When lanthanum interstitial in amorphous Zn2SiO4 (in charge state +3, EF = (E_VBM + E_CBM)/2, averaged over the most favourable site per cell) is calculated with r2SCAN+rVV10 on r2SCAN geometries (remark: not checked against measurements; a learned potential made the glass), the solution energy referenced to bulk La is -7.20 eV and the incorporation energy relative to an isolated La atom is -11.41 eV.